Calculated properties

Calculations on a surface Ge atom (bonded to 3 Ge, and to F of the adsorbate; 0.4 Å below the adsorbate-free surface's top heavy atom) beside reacted SF4 (split into F2S (on Ge) and 2 × F (on Ge)) on unpassivated germanium (100) in the p(2×2) tilted-dimer structure (coverage 0.78 per nm²) with PBEsol ΔSCF on r2SCAN+rVV10 geometries (remark: its lab check passed, but had no case like this; a 3p hole stands in for the 3d one; other products may be lower) yield a core-level Ge 3d5/2 binding energy (from the vacuum level of the adsorbate-free surface, calibrated to one measured line) of 34.13 eV and a core-level Ge 3d5/2 binding-energy shift (relative to the substrate's own line) of 0.31 eV.